Calculated properties

compound	functional	remark	hole barrier [eV]
crystalline Ti3W on amorphous HfO2 with 7 O/nm² between them	r2SCAN with HSE06 band edges	a learned potential made the glass; doubtful	4.002